DFT results

Compound & Space group & Method & Cell volume per atom [Å^3/atom] \\
\hline
Bi3CdO5I & P21 & r2SCAN+D4 & 20 \\